HSE06 ΔSCF on r²SCAN+rVV10 geometries predicts that a C atom (in a molecule with no bond to the surface; bonded to H and 2 C; one of 5 alike) of intact adsorbed PhSH on non-crystalline SiO2 carrying 4.1 Si-CH3 terminations per nm² of surface (coverage 0.69 per nm²) (remark: its lab check passed, but had no case like this; one small patch, and a learned potential made the glass) has a C 1s core ionization energy (relative to the vacuum level of the surface with no adsorbate, calibrated using one experimental peak) of 289.19 eV.